Simulation summary

| Crystal | Symmetry | System | Method | Remark | Result | measured |
|---|---|---|---|---|---|---|
| Co adsorbed on a freestanding phosphorene monolayer | - | - | rev-vdW-DF2 | the same atoms are lower as another defect; such values missed their lab check | (0/+) level relative to the valence band maximum -0.17 eV; (0/+) level's depth below the conduction band minimum 0.95 eV; CTL (+1/0) w.r.t. vacuum -5.32 eV; (-/0) level relative to the valence band maximum 0.99 eV; (-/0) level's depth below the conduction band minimum -0.21 eV; CTL (0/-1) w.r.t. vacuum -4.16 eV | - |
| diamond cubic Si | Fd-3m | interstitial Ru | hybrid DFT (HSE06) | a lower state may be missing; less sure for a partly filled d or f shell; a charge may not be stable; this method missed its lab check | (-/0) level relative to the valence band maximum 1.08 eV; (-/0) level's depth below the conduction band minimum 0.06 eV | Si (Fd-3m): defect level below the conduction band = 0.22 eV (for Ru, acceptor, interstitial) |
| cubic In4AsP3 | P-43m, #215 | phosphorus-site sulfur, atomically ordered alloy | DD-RSH-CAM + a hydrogenic model with r2SCAN's band mass | this method missed its lab check | (0/+) level relative to the valence band maximum 1.18 eV; (0/+) level's depth below the conduction band minimum 0.00 eV | - |
| Ni-adatom defect on free-standing monolayer PdSe2 in the pentagonal phase | - | - | hybrid DFT (HSE06) | such values missed their lab check | (-/0) level relative to the valence band maximum 1.72 eV; (-/0) level's depth below the conduction band minimum 0.49 eV; CTL (0/-1) w.r.t. vacuum -4.26 eV | - |
| A-type La2O3 | - | lanthanum-site lead | DD-RSH-CAM | spin-orbit coupling matters here, and is left out; r2SCAN misplaces the host's 4f levels; the host's gap may be too wide; this method missed its lab check | (-/+) level relative to the valence band maximum 2.53 eV; (-/+) level's depth below the conduction band minimum 3.75 eV | - |
| intralayer Fe interstitial in free-standing monolayer 2H-WSe2 | - | - | dielectric-dependent range-separated hybrid r2SCAN | the same atoms are lower as another defect; such values missed their lab check | (-/0) level relative to the valence band maximum 1.88 eV; (-/0) level's depth below the conduction band minimum 0.70 eV; CTL (0/-1) w.r.t. vacuum -3.89 eV | - |
| cadmoselite (CdSe) | - | cadmium-site hafnium | DD-RSH-CAM + a hydrogenic model with r2SCAN's band mass | spin-orbit coupling matters here, and is left out; less sure for a partly filled d or f shell | (+/2+) level relative to the valence band maximum 2.04 eV; (+/2+) level's depth below the conduction band minimum 0.07 eV; (0/+) level relative to the valence band maximum 2.09 eV; (0/+) level's depth below the conduction band minimum 0.02 eV | - |
| cubic In3AlAs4 | P-43m, #215 | arsenic-site hydrogen, atomically ordered alloy | hybrid DFT (HSE06) | spin-orbit coupling matters here, and is left out | (0/2+) level relative to the valence band maximum 0.49 eV; (0/2+) level's depth below the conduction band minimum 0.55 eV | - |
| beta-Ga2O3 | C2/m | Cr on Ga's site, on the Ga site with 4 O neighbours at a mean 1.84 Å, net spin 0 μB at charge +3 and 1 μB at charge +2 | HISS | this method missed its lab check | (2+/3+) level relative to the valence band maximum 0.50 eV; (2+/3+) level's depth below the conduction band minimum 4.89 eV | - |
| V_Se+V_Se pair on neighbouring sites spanning the layer of free-standing 1T-HfSe2 monolayer | - | - | r2SCAN+rVV10 | a shallow level, mostly set by the cell's size; depends on the cell's size; such values missed their lab check | (+/2+) level relative to the valence band maximum 0.47 eV; (+/2+) level's depth below the conduction band minimum 0.48 eV; CTL (+2/+1) w.r.t. vacuum -5.43 eV; (0/+) level relative to the valence band maximum 0.78 eV; (0/+) level's depth below the conduction band minimum 0.18 eV; CTL (+1/0) w.r.t. vacuum -5.12 eV | - |
| Rh_Mo in free-standing monolayer 2H-MoTe2 | - | - | dielectric-dependent range-separated hybrid r2SCAN | such values missed their lab check | (0/+) level relative to the valence band maximum 0.63 eV; (0/+) level's depth below the conduction band minimum 1.27 eV; CTL (+1/0) w.r.t. vacuum -4.77 eV; (-/0) level relative to the valence band maximum 1.30 eV; (-/0) level's depth below the conduction band minimum 0.60 eV; CTL (0/-1) w.r.t. vacuum -4.10 eV | - |
| wurtzite GaN | - | defect pair of the nitrogen self-interstitial and gallium-site boron, lowest-energy structure taken separately for each charge | DFT (r2SCAN) | not checked against measurements | (0/+) level relative to the valence band maximum 0.95 eV; pressure coefficient of ε(+1/0) − E_V -9 meV/GPa; pressure coefficient of E_C − ε(+1/0) 44 meV/GPa | - |
| interstitial O in amorphous Ga-Zn oxide (Ga:Zn = 2:1) | - | at a site where it rests at charge 0 as a peroxide ion, with O bonded to Ga at 1.89 Å, Ga at 2.00 Å, Zn at 2.45 Å, and O bonded to Zn at 1.97 Å, Ga at 2.07 Å | DFT (r2SCAN) | a learned potential made the glass; not checked against measurements, and a related check on crystals missed; one site in one model | (2-/0) level relative to the valence band maximum 0.85 eV | - |
| an extra Be atom in hydrogenated amorphous silicon carbonitride (SiCN:H) with 39% H | - | mean over cells' lowest sites | DD-PBE0 on r2SCAN geometries | not checked against measurements; the glass is a bond-switching model | (0/2+) level relative to the valence band maximum 2.13 eV | - |
| zinc-blende GaAs | - | gallium-site gold | G0W0@r2SCAN + r2SCAN relaxation energies | spin-orbit coupling matters here, and is left out; less sure for a partly filled d or f shell; not converged with the cell's size; not checked against measurements | (2-/-) level relative to the valence band maximum 0.87 eV | - |
| vanadium on Mo's site in free-standing monolayer MoS2 (2H) under 2% biaxial compression | - | - | dielectric-dependent range-separated hybrid r2SCAN | such values missed their lab check | (0/+) level relative to the valence band maximum 0.13 eV; (0/+) level's depth below the conduction band minimum 2.89 eV; CTL (+1/0) w.r.t. vacuum -6.45 eV; (-/0) level relative to the valence band maximum 1.00 eV; (-/0) level's depth below the conduction band minimum 2.02 eV; CTL (0/-1) w.r.t. vacuum -5.58 eV | - |